Computed values

When a single Bi adatom at a close-packed step of Ta(110) is calculated with RPBE (remark: the same calculation in r2SCAN+rVV10 missed its lab check on metal adatoms), the adsorption energy at the step foot, relative to the free atom (negative = bound) is -4.174 eV.
When a single Ag adatom at a close-packed step of Pt(100) is calculated with r²SCAN+rVV10 (remark: this method missed its lab check on metal adatoms; the program warned about an electronic state), the adsorption energy at the step foot, relative to the free atom (negative = bound) is -3.650 eV.
We ran RPBE on a single Bi adatom at a close-packed step of Ir(100) (remark: the same calculation in r2SCAN+rVV10 missed its lab check on metal adatoms) and found that its adsorption energy at the step foot, relative to the free atom (negative = bound) is -4.461 eV.
We ran RPBE on a single Bi adatom at a type-A step edge (square microfacet) of Cu(111) (remark: the same calculation in r2SCAN+rVV10 missed its lab check on metal adatoms) and found that its adsorption energy at the step foot, relative to the free atom (negative = bound) is -3.073 eV.
When a single Ag adatom at an A step (with a square microfacet) of Zn(0001) is calculated with RPBE (remark: the same calculation in r2SCAN+rVV10 missed its lab check on metal adatoms), the adsorption energy at the step foot, relative to the free atom (negative = bound) is -1.911 eV.